DFT results

HSE06//r²SCAN+rVV10 predicts that Cl adsorbed on clean Ge(100)-p(2×2) with tilted dimers, 1.6 atoms/nm² (1.28 nm² cell) (remark: r2SCAN+rVV10 missed its lab check on level shifts) has a shift of the vacuum level from the unmodified surface (against the potential deep in the slab) of 0.55 eV.

r²SCAN+rVV10 predicts that hydroxylated α-Al$_2$O$_3$(0001) at 15.3 bridging OH per 100 Å² after adsorbing 0.7 HCl per 100 Å² (1.37 nm² cell) has a shift of the vacuum level from the unmodified surface (against the potential deep in the slab) of 1.08 eV.

HSE06//r²SCAN+rVV10 predicts that initially bare MgO(100) with 5.7 O per nm² removed and 2 Cl put in place of each (1.41 nm² cell) (remark: a rebuilt layer, which a real surface needn't reach) has a shift of the vacuum level from the unmodified surface (against the potential deep in the slab) of 2.02 eV.

HSE06//r²SCAN+rVV10 predicts that rearranged OH-terminated amorphous InGaZnO$_4$ after adsorption of 0.9 HF/nm² (1.16 nm² cell) (remark: one patch of a glass that a learned potential made) has a shift of the vacuum level from the unmodified surface (against the potential deep in the slab) of 0.11 eV.

r²SCAN+rVV10 predicts that the previously adsorbate-free (110) face of rutile-structure TiO$_2$ in which 2 fluorine atoms take the place of each of 2.6 oxygen atoms per nm² (1.15 nm² cell) (remark: sensitive to the slab's thickness) has a shift of the vacuum level from the unmodified surface (against the potential deep in the slab) of 0.89 eV.

RPBE//r²SCAN+rVV10 gives F-covered diamond(100) at 11.9 F atoms/nm², starting from the clean (2×1) symmetric-dimer surface (1.01 nm² cell) (remark: r2SCAN+rVV10 missed its lab check on level shifts; r2SCAN+rVV10's magnetism here may be an artefact) a shift of the vacuum level from the unmodified surface (against the potential deep in the slab) of 1.15 eV.

rev-vdW-DF2//r²SCAN+rVV10 predicts that silicon (100) surface, initially bare with p(2×2) buckled dimers, after adsorption of 0.8 × 10¹⁴ HBr molecules/cm² (1.18 nm² cell) (remark: r2SCAN+rVV10 missed its lab check on level shifts) has a shift of the vacuum level from the unmodified surface (against the potential deep in the slab) of 0.08 eV.

rev-vdW-DF2//r²SCAN+rVV10 gives hydroxylated monoclinic ZrO2(-111), with 4.5 bridging OH per nm², after replacing 0.8 OH per nm² by Br (1.33 nm² cell) a shift of the vacuum level from the unmodified surface (against the potential deep in the slab) of 0.37 eV.

r²SCAN+rVV10 gives hydroxylated β-Ga$_2$O$_3$(010) (initially 5.8 terminal and 5.8 bridging OH/nm²) with 11.6 OH/nm² replaced by Br (1.37 nm² cell) (remark: a rebuilt layer, which a real surface needn't reach) a shift of the vacuum level from the unmodified surface (against the potential deep in the slab) of 1.52 eV.

RPBE//r²SCAN+rVV10 predicts that the β-Si$_3$N$_4$(0001) surface with initial F and NH coverages of 6.0 and 6.0 nm⁻², respectively, after uptake of 5.3 HF per nm² (1.50 nm² cell) (remark: a rebuilt layer, which a real surface needn't reach) has a shift of the vacuum level from the unmodified surface (against the potential deep in the slab) of -0.21 eV.

HSE06//r²SCAN+rVV10 predicts that a rearranged form of fluorinated monoclinic HfO2(-111), with F, after replacing 1.5 O per nm² by 2 F each (1.31 nm² cell) (remark: a rebuilt layer, which a real surface needn't reach) has a shift of the vacuum level from the unmodified surface (against the potential deep in the slab) of 0.22 eV.

rev-vdW-DF2//r²SCAN+rVV10 predicts that F-substituted bixbyite In$_2$O$_3$(111) (initially bare, 3.4 O nm⁻² replaced, 2 F for each) (1.78 nm² cell) (remark: a rebuilt layer, which a real surface needn't reach) has a shift of the vacuum level from the unmodified surface (against the potential deep in the slab) of 0.60 eV.

r²SCAN+rVV10 gives rearranged OH-terminated amorphous SiO$_2$ after adsorption of 1.4 HCl/nm² (1.45 nm² cell) (remark: a rebuilt layer, which a real surface needn't reach; one patch of a glass that a learned potential made) a shift of the vacuum level from the unmodified surface (against the potential deep in the slab) of 0.67 eV.

r²SCAN+rVV10 predicts that initially bare AlN(10-10) with 2.2 N per nm² removed and 3 F put in place of each (0.93 nm² cell) has a shift of the vacuum level from the unmodified surface (against the potential deep in the slab) of 2.41 eV.

rev-vdW-DF2//r²SCAN+rVV10 predicts that the (111) surface of cubic bixbyite Y$_2$O$_3$, initially clean, following adsorption of 9.3 HCl nm⁻² (1.94 nm² cell) (remark: a rebuilt layer, which a real surface needn't reach) has a shift of the vacuum level from the unmodified surface (against the potential deep in the slab) of 1.76 eV.

HSE06//r²SCAN+rVV10 gives a rearranged form of hydroxylated hexagonal La2O3(0001), with OH, after replacing 7.5 OH per nm² by Br (1.20 nm² cell) (remark: a rebuilt layer, which a real surface needn't reach) a shift of the vacuum level from the unmodified surface (against the potential deep in the slab) of 1.58 eV.